| compound | space group | system | theory | remark | result | measured |
|---|---|---|---|---|---|---|
| HfSSe | P2/m | two-dimensional (2D) nanosheet, 1 layer | HSE06@PBE | - | calculated VBM–CBM gap 1.52 eV | - |
| Al4P3As | R3m | neutral As vacancy, 32-atom cell | DFT (r2SCAN) | - | max. atomic spin moment m<sub>s</sub> 0.063 μ_B | - |
| PbRe<sub>2</sub>O<sub>6</sub> | R-3m | O<sub>i</sub><sup>0</sup>, 27-atom cell | DFT (PBE) | - | greatest distance moved by any host atom 0.596 angstrom | - |
| bridgmanite (magnesium metasilicate) | - | (001) face, 7.1 Å film | HSE06@PBE | - | calculated direct gap E<sub>g</sub>,dir 5.303 eV | bulk MgSiO3 (enstatite, Pbca): band gap 8.8 eV (300 K, normal-incidence specular reflectance) |
| (010) baddeleyite-type titanium(IV) oxide surface | - | 7.3 Å film | RPBE | - | calculated VBM–CBM gap 1.93 eV | bulk TiO2 (phase not stated): band gap 3.2 eV (pure) |
| SnPt2Se6 | C2/m | - | PBE+D3(BJ) | - | formation enthalpy -0.39 eV per atom | - |
| (111) cuprite-type disilver oxide surface | - | 5.4 Å film | PBE+D4 | - | calculated VBM–CBM gap 0.71 eV | bulk Ag2O (Pn-3m): band gap 1.4 eV (direct, approximate) |
| AgCuSn | I4/mmm | (100) surface, 6.2 Å film | DFT (LDA) | doubtful: the cells may differ in a second way, such as a distortion that only some of them made, so their differences needn't come from the stated change | DOS near E<sub>F</sub> (about ±0.2 eV) 0.395 states/eV per atom | - |